amorphous phase of TiSi₂O₆, one H2O molecule, at one cell's bottleneck, in a ring of 1 Ti, 5 Si and 6 O atoms, centred 1.7 Å from the nearest atom of the undisturbed glass, closest contact H to O 1.68 Å | transition-state theory on r2SCAN+rVV10 (remark: not checked against measurements; a learned potential made the glass; uncertain by an order of magnitude or more; a real film may be far more permeable) | log10 of the permeability in mol/(m s Pa) (that cell's, dilute gas, 200 °C) -19.7 | log10 of the permeability in mol/(m s Pa) (that cell's, dilute gas, 400 °C) -18.5 | log10 of the permeability in mol/(m s Pa) (that cell's, dilute gas, 900 °C) -17.2
hexagonal BN, N vacancy, net magnetization 0 μB (q = +1), 1 μB (q = 0) | hybrid DFT (HSE06) (remark: such barriers missed their lab check, and real ones can be far lower) | classical capture barrier from the configuration-coordinate curves (hole capture at charge 0) 2.06 eV | Marcus capture barrier (hole capture at charge 0) 2.40 eV
Al₇GaN₈ (Cm, no. 8), Au at the Al position, atomically ordered alloy, substitution at the 2a Wyckoff site, 4 neighbouring N atoms, average site–N distance 1.90 Å | hybrid DFT (HSE06) (remark: spin-orbit coupling matters here, and is left out; less sure for a partly filled d or f shell; the host's gap may be too narrow) | transition level above valence band (+1/0) 1.05 eV | transition level below conduction band (+1/0) 4.18 eV | transition level above valence band (0/-1) 1.89 eV | transition level below conduction band (0/-1) 3.34 eV | transition level above valence band (-1/-2) 2.72 eV | transition level below conduction band (-1/-2) 2.51 eV
amorphous phase of In-Ga-Zn-O with 4:1:1 cation stoichiometry, O atom (bonded to 2 In and 1 Ga at 1.89 to 2.10 Å), defect-free quenched configuration #6 | DFT (r2SCAN) (remark: such values missed their lab check; a learned potential made the glass) | quadrupole coupling C_Q of ¹⁷O 2.42 MHz | field-gradient asymmetry η 0.60
unsaturated bond on a Si atom bonded to three other Si atoms, close to the interface of Al₂O₃ on Si(001), 0.5 Å into the Si from interface 2, the lower (001) face of Si against Al2O3, total charge 0, reaction: Si-F + H2O → Si-OH + HF | HISS (remark: one path at one site in one model; an end point may not be fully relaxed; more than one step, with one saddle converged; the path dips below its end; not checked against measurements) | reverse barrier 1.08 eV
Ir(111) with 0.25 ML of O in fcc hollows, (2×2), band of the bend of CH bonded to two C and Pt (mixed with the C-C stretch of CH bonded to two C and Pt; the highest in wavenumber of 6 such; one mode per cell) at the reacting site after the step Pt(MeCp)Me3 → C9H15Pt* + H* (Pt(MeCp)Me3 dissociates at a C-H bond of the ring's methyl), 1.0 nm² surface cell | r2SCAN+rVV10 (remark: not checked against measurements; the product may have lower forms) | infrared intensity (per cell, field normal to the surface) 0.1 km/mol
dissociation of adsorbed NH₃ into adsorbed NH₂ and H on Cl-precovered Rh(211) (5.6 Cl atoms per nm²), supercell area of 1.07 nm² | optB88-vdW//rev-vdW-DF2 (remark: the same calculation in rev-vdW-DF2 missed its lab check on clean surfaces' barriers; the barrier may be too high, as the path starts above the reactants' lowest state; the layer rearranges into a higher form than its reference, and a lower one may exist) | activation barrier from the adsorbed reactant 1.75 eV | reverse activation barrier from the separately adsorbed products 1.06 eV | energy of the transition state less that on the clean surface, both relative to the gas 0.60 eV
parallel bilayer of CdI2-type ZnBr2 on GaSe with its upper layer shifted 5/6 of the cell's long diagonal from AbbA AbC stacking, sites lettered bottom to top, anions in capitals, strained to a common lattice, AbbA BcA at 1/3 | r2SCAN+rVV10 (remark: not checked against measurements) | energy relative to AbbA BcA stacking 36.79 meV per unit cell | interlayer spacing between the facing atomic planes 3.651 Å | electrostatic potential step (vacuum above minus below) 48.4 mV
wurtzite Al₀.₆₇Sc₀.₃₃N in which Hf replaces 2.08% of the cations and C replaces 2.08% of the anions, zero stress, single Al₃₁Sc₁₆HfCN₄₇ SQS, lowest-energy unconstrained switching path found, 48 f.u. reversed | DFT (r2SCAN) (remark: not checked against measurements) | switching barrier 64.7 meV per formula unit
In-Ga-O in the amorphous phase (In:Ga at. ratio 3:1), O atom (bonded to 3 In and 1 Ga at 1.97 to 2.26 Å), defect-free quenched configuration #5 | HSE06 on r2SCAN geometries (remark: such values missed their lab check; a learned potential made the glass) | quadrupole coupling C_Q of ¹⁷O 1.91 MHz
reactant complex of the gas-phase abstraction SiH(N(CH3)2)3 + Cl → SiH(N(CH2)(CH3))(N(CH3)2)2 + HCl, doublet state | PBE0-D3(BJ)//ωB97X-D3(BJ) (remark: not checked against measurements) | enthalpy at 298 K relative to the separated reactants -96.7 kJ/mol
MgAl2O4 spinel (Fd-3m), Se on O's site, with the pure elements as reservoirs | r2SCAN with HSE06 band edges (remark: not checked against measurements) | formation energy with Fermi level in mid gap 6.98 eV | most stable charge with Fermi level in mid gap 0.00 e